First-principles data

| Compound | Symmetry | System | Method | Remark | Voronoi atomic spin population ρ [electrons] |
|---|---|---|---|---|---|
| HfO2 (hafnia) | Pca2_1, No. 29 | pair made of substitutional lanthanum on the hafnium site and substitutional fluorine on the oxygen site, charge -1, spin 1/2, on the O site with 3 Hf at a mean 2.10 Å, about C1 symmetry, nucleus: Hf with 6 O at 2.07 to 2.40 Å and 1 F at 2.15 Å, with the most spin | PBEsol on HSE06 geometries | this charge is never the stable one; the electron may be partly the host's own | 0.241 |
| corundum (aluminum oxide) | - | substitutional nickel on the aluminum site, charge 0, spin 1/2, about C1 symmetry, nucleus: Ni with 6 O at 1.87 to 2.01 Å, part of the defect and with the most spin | DD-PBE0 on HSE06 geometries | - | 0.907 |
| GaAs (gallium arsenide) | - | substitutional tungsten on the gallium site, charge +1, spin 1, about Td symmetry, nucleus: Ga with 4 As at 2.45 to 2.46 Å, 8.01 Å from the atom with the most spin, mean of 12 alike | PBEsol on HSE06 geometries | - | 0.002 |
| C | Fd-3m | vacancy of C next to a vacancy of C, charge -1, spin 1/2, about Cs symmetry, nucleus: C with 3 C at 1.49 to 1.51 Å, 3.04 Å from the atom with the most spin, mean of 2 alike | r²SCAN on HSE06 geometries | may be spin-contaminated | -0.516 |